Simulation summary

At the HSE06 (partly with r2SCAN force constants) + Boltzmann transport (3- and 4-phonon and isotope scattering) level, α-Ga2O3 (space group R-3c) (averaged over directions) (remark: not checked against measurements) shows a κph at 300 K for a 20 nm phonon-boundary scattering length of 5.71 W m⁻¹ K⁻¹, a κph at 300 K for a 100 nm phonon-boundary scattering length of 8.69 W m⁻¹ K⁻¹ and a κph at 300 K for a 1000 nm phonon-boundary scattering length of 12.5 W m⁻¹ K⁻¹.

According to PBEsol (partly with r2SCAN force constants) + T-matrix and Boltzmann transport, Sn_C in carbon (space group Fd-3m) (electrically neutral) (remark: the same calculation in r2SCAN missed its lab check; from a small supercell, whose images affect the defect strongly) has a κph (T = 300 K, n_def = 1 × 10¹⁷ cm⁻³) of 2280 W m⁻¹ K⁻¹, a phonon heat conductivity for 1 × 10¹⁸ defects per cubic centimetre at 300 K of 2110 W m⁻¹ K⁻¹, a κL at 300 K with 1 × 10¹⁹ defects/cm³ of 1430 W m⁻¹ K⁻¹ and a lattice thermal conductivity κL (300 K, 1e20 defects/cm³) of 466 W m⁻¹ K⁻¹.

According to HSE06 (partly with r2SCAN force constants) + T-matrix and Boltzmann transport, Sb on C's site in 4H-SiC (space group P63mc) (4H polytype, hexagonal (h) C site, charge +1, no free-carrier scattering, averaged over directions) (remark: the same calculation in r2SCAN missed its lab check on dopants that give free carriers; the defect's scattering is probably a little low; rough, as it's largely extrapolated to long waves; from a small supercell, whose images affect the defect strongly) has a κL at 300 K with 1 × 10²¹ defects/cm³ of 48.6 W m⁻¹ K⁻¹.

According to PBEsol (partly with r2SCAN force constants) + T-matrix and Boltzmann transport, a vacancy on O's site in baddeleyite-type hafnium dioxide (O site, CN = 4, q = +2, no phonon-carrier scattering, directional avg.) (remark: the same calculation in r2SCAN missed its lab check on dopants that give free carriers; the defect's scattering is probably a little low; the host's anharmonic force constants fit less well than usual; a lower structure may have been missed; this charge state may not be the stable one) has a κph (T = 300 K, n_def = 1 × 10¹⁷ cm⁻³) of 13.1 W m⁻¹ K⁻¹, a phonon heat conductivity for 1 × 10¹⁸ defects per cubic centimetre at 300 K of 13.1 W m⁻¹ K⁻¹, a κL at 300 K with 1 × 10¹⁹ defects/cm³ of 12.7 W m⁻¹ K⁻¹, a lattice thermal conductivity κL (300 K, 1e20 defects/cm³) of 10.3 W m⁻¹ K⁻¹ and a κL at 300 K with 1 × 10²¹ defects/cm³ of 5.44 W m⁻¹ K⁻¹.

At the HSE06 (partly with r2SCAN force constants) + T-matrix and Boltzmann transport level, Sb_Si in zinc-blende GeSi (space group F-43m) (ordered cell, defect charge +1, defect density 1e20 cm⁻³, scattering by free carriers not included) (remark: the same calculation in r2SCAN missed its lab check on dopants that give free carriers; the real, disordered material conducts heat much less well) shows a κph at 300 K for a 20 nm phonon-boundary scattering length of 8.67 W m⁻¹ K⁻¹, a κph at 300 K for a 100 nm phonon-boundary scattering length of 18.6 W m⁻¹ K⁻¹ and a κph at 300 K for a 1000 nm phonon-boundary scattering length of 32.7 W m⁻¹ K⁻¹.

At the HSE06 (partly with r2SCAN force constants) + T-matrix and Boltzmann transport level, C_In in indium(III) phosphide (q = +1, no scattering by free electrons or holes) (remark: the same calculation in r2SCAN missed its lab check on dopants that give free carriers; the defect's scattering is probably a little low) shows a κph (T = 300 K, n_def = 1 × 10¹⁷ cm⁻³) of 71.5 W m⁻¹ K⁻¹, a phonon heat conductivity for 1 × 10¹⁸ defects per cubic centimetre at 300 K of 69.3 W m⁻¹ K⁻¹, a κL at 300 K with 1 × 10¹⁹ defects/cm³ of 56.0 W m⁻¹ K⁻¹, a lattice thermal conductivity κL (300 K, 1e20 defects/cm³) of 27.4 W m⁻¹ K⁻¹ and a κL at 300 K with 1 × 10²¹ defects/cm³ of 11.0 W m⁻¹ K⁻¹.

According to PBEsol (partly with r2SCAN force constants) + T-matrix and Boltzmann transport, interstitial Fe in wurtzite AlN (space group P63mc) (charge +1, 3 unpaired electrons, no free-carrier scattering, 1e20 defects/cm³, averaged over directions) (remark: the same calculation in r2SCAN missed its lab check on dopants that give free carriers; the defect's scattering is probably a little low; leaves out scattering by the defect's spin or reorientation) has a LTC at 300 K with the defect modelled as massless and altering only the interatomic force constants of 166 W m⁻¹ K⁻¹.

At the HSE06 (partly with r2SCAN force constants) + T-matrix and Boltzmann transport level, Zr_In in bixbyite indium sesquioxide (indium site of C2 point symmetry, charge q = +1, scattering from mobile carriers omitted) (remark: the same calculation in r2SCAN missed its lab check on dopants that give free carriers; the defect's scattering is probably a little low) shows a κph (T = 300 K, n_def = 1 × 10¹⁷ cm⁻³) of 12.8 W m⁻¹ K⁻¹, a phonon heat conductivity for 1 × 10¹⁸ defects per cubic centimetre at 300 K of 12.8 W m⁻¹ K⁻¹, a κL at 300 K with 1 × 10¹⁹ defects/cm³ of 12.7 W m⁻¹ K⁻¹, a lattice thermal conductivity κL (300 K, 1e20 defects/cm³) of 12.5 W m⁻¹ K⁻¹ and a κL at 300 K with 1 × 10²¹ defects/cm³ of 10.8 W m⁻¹ K⁻¹.

At the HSE06 (partly with r2SCAN force constants) + T-matrix and Boltzmann transport level, As_i in zinc-blende boron phosphide (-1 charge state, 1 × 10²⁰ defects per cm³, excluding phonon scattering by free carriers) (remark: the same calculation in r2SCAN missed its lab check on dopants that give free carriers; from a small supercell, whose images affect the defect strongly) shows a LTC at 300 K with the defect modelled as massless and altering only the interatomic force constants of 216 W m⁻¹ K⁻¹.

According to PBEsol (partly with r2SCAN force constants) + T-matrix and Boltzmann transport, O_i in gallium(III) nitride (direction-averaged, at a neutral defect density of 1e20 cm^-3) (remark: the same calculation in r2SCAN missed its lab check; rough, as an atom is too loosely held to be harmonic) has a LTC at 300 K with the defect modelled as massless and altering only the interatomic force constants of 100 W m⁻¹ K⁻¹.

At the r2SCAN + T-matrix and Boltzmann transport level, H_P in gallium(III) phosphide (uncharged, H shifted off its lattice site, akin to an interstitial next to a vacancy, 1E20 defects per cm³) (remark: this method missed its lab check) shows a κL (300 K, defect mass perturbation only) of 91.2 W m⁻¹ K⁻¹ and a κ_lat at 300 K with the defect modeled as a pure force-constant perturbation of 30.4 W m⁻¹ K⁻¹.

According to HSE06 (partly with r2SCAN force constants) + T-matrix and Boltzmann transport, a vacancy on B's site in boron nitride (space group F-43m) (-3 charge state, 1 × 10²⁰ defects per cm³, excluding phonon scattering by free carriers) (remark: the same calculation in r2SCAN missed its lab check on dopants that give free carriers; the defect's scattering is probably a little low; a lower structure may have been missed; this charge state may not be the stable one) has a κph at 300 K for a 20 nm phonon-boundary scattering length of 55.8 W m⁻¹ K⁻¹, a κph at 300 K for a 100 nm phonon-boundary scattering length of 138 W m⁻¹ K⁻¹ and a κph at 300 K for a 1000 nm phonon-boundary scattering length of 286 W m⁻¹ K⁻¹.

At the r2SCAN + T-matrix and Boltzmann transport level, Mn_Ga in gallium(III) arsenide (charge state -1, 5 unpaired electrons, free-carrier scattering neglected, defect concentration 1 × 10²⁰ cm⁻³) (remark: this method missed its lab check on dopants that give free carriers; the defect's scattering is probably a little low; leaves out scattering by the defect's spin or reorientation) shows a κph at 300 K for a 20 nm phonon-boundary scattering length of 6.31 W m⁻¹ K⁻¹, a κph at 300 K for a 100 nm phonon-boundary scattering length of 13.0 W m⁻¹ K⁻¹ and a κph at 300 K for a 1000 nm phonon-boundary scattering length of 22.9 W m⁻¹ K⁻¹.

According to r2SCAN + T-matrix and Boltzmann transport, B_Si in silicon (-1 charge state, 1 × 10²⁰ defects per cm³, excluding phonon scattering by free carriers) (remark: this method missed its lab check on dopants that give free carriers) has a κph at 300 K for a 20 nm phonon-boundary scattering length of 15.2 W m⁻¹ K⁻¹, a κph at 300 K for a 100 nm phonon-boundary scattering length of 34.0 W m⁻¹ K⁻¹ and a κph at 300 K for a 1000 nm phonon-boundary scattering length of 66.6 W m⁻¹ K⁻¹.

At the r2SCAN + T-matrix and Boltzmann transport level, C_Zn in zinc(II) oxide (q = +2, C relaxed off-site, no electron–phonon scattering, defect density 1e20 cm⁻³) (remark: this method missed its lab check on dopants that give free carriers; the defect's scattering is probably a little low; rough, as an atom is too loosely held to be harmonic) shows a lattice thermal conductivity perpendicular to the c axis at 300 K of 14.3 W m⁻¹ K⁻¹ and a c-axis lattice thermal conductivity κL at 300 K of 19.2 W m⁻¹ K⁻¹.

According to HSE06 (partly with r2SCAN force constants) + T-matrix and Boltzmann transport, Sb_Ga in indium gallium zinc oxide (space group R3m) (1 × 10²⁰ neutral defects per cm³, ordered configuration, averaged over crystal directions) (remark: the same calculation in r2SCAN missed its lab check; the real, disordered material conducts heat much less well) has a κL (300 K, defect mass perturbation only) of 24.4 W m⁻¹ K⁻¹ and a κ_lat at 300 K with the defect modeled as a pure force-constant perturbation of 17.1 W m⁻¹ K⁻¹.